Simulation summary

| crystal | symmetry | system | method | remark | surface formation energy [J m-2] | experimental value |
|---|---|---|---|---|---|---|
| Sn<sub>3</sub>Te<sub>2</sub> | P2<sub>1</sub>/m | (010) surface plane, 4.0 Å film | MACE-MPA-0 (machine-learned potential) | - | 0.14 | - |
| Mg<sub>2</sub>O<sub>3</sub>Zn | P-3m1 | (11-20) surface plane, 4.5 Å film | DFT (r2SCAN) | - | 2.32 | - |
| O<sub>2</sub>Ti | Pnma | (001) surface plane, 13.6 Å film | Buckingham (force field) | - | 0.74 | O2Ti (rutile, P42/mnm): mean surface energy = 2.2 J/m² (surface enthalpy) |
| Mg<sub>5</sub>O<sub>7</sub>Zn<sub>2</sub> | C2/m | (001) surface plane, 13.2 Å film | rigid-ion Morse (force field) | - | 1.57 | - |
| ordered Ta<sub>0.5</sub>Nb<sub>0.5</sub>N | Pmc2<sub>1</sub> | (010) surface plane, 5.7 Å film | DFT (PBE) | - | 1.62 | - |
| AlBiV | P3<sub>1</sub>12 | (0001) surface plane, 4.8 Å film | SevenNet-0 (machine-learned potential) | - | 0.25 | - |
| Sc2O3 | R-3c | (0001) surface, 7.1 Å film | SevenNet-l3i5 (machine-learned potential) | - | 1.19 | - |
| Mg4SSe3 | P-6m2 | (11-20) surface, 11.1 Å film | DFT (r2SCAN) | - | 0.49 | - |
| Pt<sub>2</sub>Si | I4/mmm | (100) surface plane, 9.8 Å film | DFT (PBE) | doubtful: it includes the strain energy of another functional's geometry | 1.47 | - |
| NiSi<sub>2</sub> | Fm-3m | (111) surface plane, 9.4 Å film | DFT (PBEsol) | doubtful: it includes the strain energy of another functional's geometry | 1.21 | - |
| C<sub>3</sub>HfTa<sub>2</sub> | Cmcm | (001) surface plane, 4.5 Å film | rev-vdW-DF2 | doubtful: it includes the strain energy of another functional's geometry | 2.19 | - |
| Al<sub>2</sub>Ba<sub>3</sub>Si<sub>2</sub> | Immm | (010) surface plane, 7.5 Å film | DFT (PBEsol) | - | 0.81 | - |